First-principles data

1. Na5La3O7 (space group I-4m2), ion: Na, by: vacancy, directions: 1: r2SCAN+rVV10 (on a learned potential's structures, which DFT didn't relax again where its forces were small, with any size correction from that potential's own relaxations) sodium vacancy migration energy 0.67 eV